Computed values

A neutral Cs-on-K antisite in CsKIn2Pb2 [P4mm] (24-atom cell) was studied in r2SCAN+rVV10 (remark: doubtful), where its average DOS within approximately ±0.4 eV of the Fermi level equals 0.182 states/eV per atom.
Within r2SCAN-L, the neutral Hf vacancy (V_{Hf}) (6-fold site) in C3GeHf4 [P6_3/mmc] (48-site supercell) is found to have an average DOS within approximately ±0.4 eV of the Fermi level of 0.207 states/eV per atom.
B4Nb3 [Immm] was studied in DFT-r2SCAN, where its average DOS within approximately ±0.4 eV of the Fermi level equals 0.286 states/eV per atom.
Within DFT-PBEsol, Co substituting for Pt (4-fold site) in Sr2Pt3ZnGe4 [P-4m2] (16.7% Co) is found to have an average DOS within approximately ±0.4 eV of the Fermi level of 0.509 states/eV per atom.
CaIrLa2 [R3m] was studied in vdW-DF3-opt1, where its average DOS within approximately ±0.4 eV of the Fermi level equals 1.028 states/eV per atom.
Within DFT-r2SCAN, a neutral Pd interstitial in Ti2PdN [P63/mmc] (32-atom cell) is found to have an average DOS within approximately ±0.4 eV of the Fermi level of 0.688 states/eV per atom.
Within DFT-PBEsol, Ga substituting for Si in B20 NiSi [P213] (25% Ga) is found to have an average DOS within approximately ±0.4 eV of the Fermi level of 0.329 states/eV per atom.
Ag on the In site (Ag_{In}) in NaCl-type AsIn (1 in every 16 substituted) was studied in TM, where its average DOS within approximately ±0.4 eV of the Fermi level equals 0.505 states/eV per atom.
Within r2SCAN+SOC, the neutral P vacancy (V_{P}) in CuPSr [P-6m2] (24-site supercell) is found to have an average DOS within approximately ±0.4 eV of the Fermi level of 0.312 states/eV per atom.
C2TiW [P31m] was studied in HISS, where its average DOS within approximately ±0.4 eV of the Fermi level equals 0.274 states/eV per atom.
Within DFT (LDA), Li on the Zn site (Li_{Zn}) in LaSiZn [P-6m2] (1 in every 8 substituted) is found to have an average DOS within approximately ±0.4 eV of the Fermi level of 0.669 states/eV per atom.
ordered Ag4In0.5Ga0.5SnSb2 [Fmm2] was studied in DFT (LDA), where its average DOS within approximately ±0.4 eV of the Fermi level equals 0.333 states/eV per atom.
Within DFT-PBEsol, Ni5O8 [C2/m] (remark: not the ground state) is found to have an average DOS within approximately ±0.4 eV of the Fermi level of 0.518 states/eV per atom, a spin polarization around the Fermi energy of -16.31 % and a largest local spin magnetic moment μ_spin of 0.971 Bohr magnetons.
Cu on the Mn site (Cu_{Mn}) in Al2MnTi [P4/mmm] (1 in every 8 substituted) was studied in BEEF-vdW, where its average DOS within approximately ±0.4 eV of the Fermi level equals 0.743 states/eV per atom, its spin polarization around the Fermi energy equals -20.29 %, its total spin magnetic moment of the cell equals 17.08 Bohr magnetons and its largest local spin magnetic moment μ_spin equals 2.380 Bohr magnetons.
Ca5Ir3O12 [P-62m] was studied in DFT-r2SCAN, where its average DOS within approximately ±0.4 eV of the Fermi level equals 0.515 states/eV per atom.
TaAu2Cu [P4/mmm] was studied in DFT-PBEsol, where its average DOS within approximately ±0.4 eV of the Fermi level equals 0.537 states/eV per atom.
Within DFT-r2SCAN, a neutral Ga vacancy in VNi2Ga [P63/mmc] (32-atom cell) is found to have an average DOS within approximately ±0.4 eV of the Fermi level of 0.767 states/eV per atom.
A neutral Ru-on-Mo antisite in Nb2MoRu [P4/mmm] (32-atom cell) was studied in DFT-HSE06, where its average DOS within approximately ±0.4 eV of the Fermi level equals 0.370 states/eV per atom.
Within DFT-PBEsol, a neutral Al interstitial (Al_{i}) in Al4SiSr2Zn3 [P-4m2] (30-site supercell) is found to have an average DOS within approximately ±0.4 eV of the Fermi level of 0.325 states/eV per atom.
A neutral Al-on-Cu antisite (7-fold site) in ScCu9Al2 [C2/m] (36-atom cell) was studied in mBEEF, where its average DOS within approximately ±0.4 eV of the Fermi level equals 0.428 states/eV per atom.
P substituting for N (site 7 of 7) in V2W6CN7 [P3m1] (4.76% P) was studied in DFT-r2SCAN, where its average DOS within approximately ±0.4 eV of the Fermi level equals 0.428 states/eV per atom.
Within r2SCAN+D3(BJ), PdNb2Se5S [Cm] is found to have an average DOS within approximately ±0.4 eV of the Fermi level of 0.172 states/eV per atom and a mixing enthalpy with respect to C2/m PdNb2S6 and C2/m PdNb2Se6 of -0.455 meV per atom.
MnCo2In [Fm-3m] was studied in HSE03, where its average DOS within approximately ±0.4 eV of the Fermi level equals 0.557 states/eV per atom, its spin polarization around the Fermi energy equals -59.27 % and its largest local spin magnetic moment μ_spin equals 3.796 Bohr magnetons.
Within optB86b-vdW, the neutral La vacancy (V_{La}) in BCo2LaP [I4mm] (25-site supercell) is found to have an average DOS within approximately ±0.4 eV of the Fermi level of 0.613 states/eV per atom.
Within r2SCAN+rVV10, Al8Co7Ti [Cmmm] (intermediate pair configuration) (remark: doubtful) is found to have an average DOS within approximately ±0.4 eV of the Fermi level of 0.373 states/eV per atom, a spin polarization around the Fermi energy of 33.85 %, a total spin magnetic moment of the cell of 5.616 Bohr magnetons and a largest local spin magnetic moment μ_spin of 0.968 Bohr magnetons.
Ni3Bi2Se2 [I213] was studied in DFT-HSE06, where its average DOS within approximately ±0.4 eV of the Fermi level equals 0.227 states/eV per atom.
Within DFT-PBEsol, Sb on the Ta site (Sb_{Ta}) in CoTa2 [I4/mcm] (1 in every 16 substituted) is found to have an average DOS within approximately ±0.4 eV of the Fermi level of 0.928 states/eV per atom.
Within DFT-HSE06, a neutral Cu antisite on the Ag site (Cu_{Ag}) (next to 9 Ag and 3 Cu) in Ag8Cu [P-31m] (27-site supercell) (remark: doubtful) is found to have an average DOS within approximately ±0.4 eV of the Fermi level of 0.271 states/eV per atom.
Within WC, Ru on the Rh site (Ru_{Rh}) in CuInPdRh [F-43m] (1 in every 8 substituted) is found to have an average DOS within approximately ±0.4 eV of the Fermi level of 0.486 states/eV per atom.
Sn on the Ta site (Sn_{Ta}) in ordered Ta0.5Nb0.5NiAl2 [Cm] (1 in every 4 substituted) was studied in DFT-r2SCAN, where its average DOS within approximately ±0.4 eV of the Fermi level equals 0.576 states/eV per atom.
LaRuSi2 [P2_1/m] was studied in rev-vdW-DF2, where its average DOS within approximately ±0.4 eV of the Fermi level equals 0.417 states/eV per atom.
Within DFT-PBEsol, GaHfMgRh [F-43m] is found to have an average DOS within approximately ±0.4 eV of the Fermi level of 0.444 states/eV per atom.